With r²SCAN+rVV10, we obtain for Ba8Rh2H (C2/m) a bulk modulus of 11 GPa.
Calculations on Ni$_{2}$O$_{9}$V$_{4}$ (Cc) with r2SCAN yield a bulk modulus of 219 GPa.
Calculations on Ba$_{5}$I$_{5}$Sn (C2/m) with r2SCAN yield a bulk modulus of 17 GPa.
With r²SCAN+rVV10, we obtain for CdSnTe$_{4}$Tl$_{2}$ (I$\bar{4}$2m) a bulk modulus of 27 GPa.
With r2SCAN, we obtain for ordered BeSn$_{0.5}$Si$_{0.5}$Sb$_{2}$ (I$\bar{4}$) a bulk modulus of 56 GPa.
Calculations on BaAuO2 (C2/m) with r2SCAN yield a bulk modulus of 82 GPa.
Calculations on α-Al$_{2}$BaGe$_{2}$ with r²SCAN+rVV10 yield a bulk modulus of 60 GPa.
With PBEsol, we obtain for AsIrLa (I4$_{1}$md) a bulk modulus of 128 GPa.
With r²SCAN+rVV10, we obtain for zincblende PoZn a bulk modulus of 45 GPa.
With r²SCAN+rVV10, we obtain for Al$_{2}$CS (Pna2$_{1}$) a bulk modulus of 121 GPa.
Calculations on MnCoAl5 (Cmcm) with r2SCAN yield a bulk modulus of 116 GPa.
Calculations on Nb5Si3B (P63/mcm) with r2SCAN yield a bulk modulus of 213 GPa.